First-principles data

DFT (PBEsol) run on orthorhombic BrCl5Hf2K2 (Amm2, No. 38) (remark: doubtful: the cell and its end members may not have kept one structure) finished: mixing energy relative to KHfCl3 and KHfBr3 in the P63/mmc structure = -0.273 meV per atom
r2SCAN meta-GGA run on CdZn3S3Te (P3m1), Al substituting for Cd (next to 1 S and 3 Te), 1 in 6 finished: ΔE_sub = 0.43 eV
BEEF-vdW run on triclinic C6Nb4TaTi (P1, No. 1), point defect V_Nb[0] (site 4 of 4), calculated in a cell of 36 atoms finished: density of states within about 0.4 eV of the Fermi energy = 0.311 states/eV per atom
r2SCAN meta-GGA run on Cs2CaCl2I2 (I4/mmm), (100) surface, 13.5 Å film finished: calculated direct band gap = 4.473 eV
r2SCAN+rVV10 run on PdNiAu2Sn6 (P21/c), (010) surface, 9.6 Å film finished: surface energy per unit area = 0.87 J/m^2
DFT-LDA run on zinc-blende gallium monoarsenide (F-43m, No. 216), point defect Ir_Ga, 1 in every 16 substituted (remark: doubtful: it includes the strain energy of another functional's geometry) finished: ΔE_sub = 2.74 eV
MACE-MPA-0+D3(BJ) (machine-learned potential) run on monoclinic OSSb2Se (C2/m, No. 12) (remark: without LO-TO splitting) finished: maximum zone-center phonon frequency (no LO-TO splitting) = 536 cm^-1
r2SCAN+SOC run on LaZnAsN (R3m) finished: density of states within about 0.2 eV of the Fermi energy = 0.767 states/eV per atom, avg. Fermi velocity vF = 2.741 10⁵ m/s